Crystal  Symmetry  Theory  Electron mean free path λ at room temperature (r2SCAN) [nm]
Zr5Pb3Te  P6_3/mcm, hexagonal  phonons alone in r2SCAN, at 300 K  7.9